Formula, Case, Functional, Remark, "Energy of adsorption before reaction, with negative values for bound states [eV]", Reaction energy from separated reactants to separated products [eV], Reaction energy excluding product desorption (separated reactants to adsorbed products) [eV], E_des of the gaseous product [eV]
H-covered Si(100)-(2×1) at 1 ML (one H per dimer atom), "reaction Si-H* + BCl3 → Si-BCl2* + HCl (ligand exchange on a hydrogen-ended surface), 1.18 nm² cell", r2SCAN+rVV10, not checked against measurements, -0.26, 0.59, 0.40, 0.18